Simulation summary

Crystal  Theory  Remark  eWF [eV]
crystalline Ta3Ir gate on a-Al2O3, with 4.5 interfacial O atoms per nm²  r²SCAN  a learned potential made the glass; this method failed its lab check  4.213
crystalline HfTiN2 gate on a-Al2O3, with 2 interfacial O atoms per nm²  r²SCAN  a learned potential made the glass; this method failed its lab check  4.488
crystalline Ta3Lu on amorphous ZrO2  r²SCAN  a learned potential made the glass; this method failed its lab check  3.562
Zn3Pt gate on a-HfO2  r²SCAN  a learned potential made the glass; this method failed a lab check: effective work function on HfO₂  4.017